ScGa2N3 (R3m) | r2SCAN | net spin moment 0.0 μB/atom
hexagonal InTaS4 (P6_3/mmc) | r2SCAN+rVV10 (remark: the magnetic order is undecided) | net spin moment 0.1 μB/atom
monoclinic YHfGe2N5 (P2_1/m) | r2SCAN | net spin moment 0.0 μB/atom
monoclinic BaB3C2N (C2) | r2SCAN | net spin moment 0.0 μB/atom
trigonal CsBa2Au2Bi (P-3m1) | r2SCAN+rVV10 | net spin moment 0.0 μB/atom
Cu2ZnSnO4 (I-42m) | r2SCAN+rVV10 | net spin moment 0.0 μB/atom
orthorhombic InWN3 (I2_12_12_1) | r2SCAN | net spin moment 0.0 μB/atom
rhombohedral NaMnFe3W2O12 (R3) | r2SCAN+U | net spin moment 0.0 μB/atom
CsRb2NaGe2Si2 (Pnma) | r2SCAN | net spin moment 0.0 μB/atom
rhombohedral YbYI5 (R3m) | r2SCAN+rVV10 | net spin moment 0.0 μB/atom
monoclinic Cs4Li2Cu4NiAlF24 (P2/m) | r2SCAN+U (remark: the magnetic order is undecided) | net spin moment 0.0 μB/atom
monoclinic Cu2VS2 (P2/m) | r2SCAN+rVV10 | net spin moment 0.0 μB/atom
monoclinic Ru2Pd3Sb5 (P2_1/c) | r2SCAN+rVV10 | net spin moment 0.0 μB/atom
HfVO3 (R3c) | r2SCAN+U | net spin moment 0.0 μB/atom
triclinic NiIrO3 (P-1) | r2SCAN+U | net spin moment 0.0 μB/atom
VCrGaN (P63mc) | r2SCAN | net spin moment 0.0 μB/atom